DFT results

formula	case	method	remark	result
Cl in an interstitial site at the interface between MoSi2(001) and the Si(110) substrate	1.59×10¹⁴ cm⁻²	DFT-HSE06	another sort of site lies lower; a lone dopant may differ; an idealized interface; the same calculation in r2SCAN failed its lab check	shift of the electron barrier (doped less clean) -0.24 eV
Fm-3m PbSe(110) on P-4m2 Ga2AsP(112) [zincblende (110)]	-	r2SCAN+rVV10	-	work of separation 0.57 J/m²; shortest distance across 2.28 Å; interface dipole -0.50 eV
monoclinic Nb2O5(100) with an orthorhombic Y3Ge4(001) overlayer	-	r2SCAN+rVV10	-	shortest distance across 2.15 Å; interface dipole -2.19 eV
Ta3Sn contact on CdZnTe2(001)	-	r2SCAN with HSE06 band edges	this method failed its lab check	electron barrier 0.81 eV; hole barrier 0.67 eV
Hf2Cu contact on InP(110)	-	DFT-r2SCAN	-	interface energy -1.07 J/m²
P3121 GeO2(10-10) on monolayer WSe2	-	r2SCAN+rVV10	this method missed its lab check	static permittivity of the film's bulk crystal along the normal 6.02; electronic permittivity of the film's bulk crystal along the normal 2.99
TiIr on ZnS(110)	-	r2SCAN with HSE06 band edges	this method failed its lab check	electron barrier 1.39 eV; hole barrier 1.96 eV
crystalline PtRe/amorphous ZrO2	-	DFT-r2SCAN	a learned potential made the glass	work function of the parted electrode 5.293 eV; unrelaxed work of separation 2.587 J/m²